First-principles data

When Cr on Ga's site at the As core of the perfect 60° dislocation in cubic GaAs (space group F-43m, cubic) (Burgers vector 1/2⟨110⟩, line along ⟨110⟩, glide plane (111), core structure: glide set, with a 5/7 ring and a single period, one defect per 16.0 Å of line) is calculated with r²SCAN (remark: not checked against measurements), the ε(+1/0) − E_VBM in the bulk is 0.17 eV and the ε(0/-1) − E_VBM in the bulk is 0.65 eV.
When nickel on the silicon site at the undissociated 60° dislocation in cubic Si (space group Fd-3m, cubic) (Burgers vector 1/2⟨110⟩, line along ⟨110⟩, glide plane (111), core structure: glide set, with a 5/7 ring and its core atoms paired along the line, one defect per 15.4 Å of line) is calculated with r²SCAN (remark: not checked against measurements), the ε(+1/0) − E_VBM in the bulk is 0.09 eV and the ε(0/-1) − E_VBM in the bulk is 0.42 eV.
When W on Si's site at the C core of the 90° Shockley partial in SiC (space group F-43m) (Burgers vector 1/6⟨112⟩, line along ⟨110⟩, glide plane (111), core structure: glide set, with the double-period reconstruction, one defect per 12.3 Å of line) is calculated with r²SCAN (remark: not checked against measurements), the ε(+2/+1) − E_VBM in the bulk is 0.81 eV and the ε(+1/0) − E_VBM in the bulk is 1.39 eV.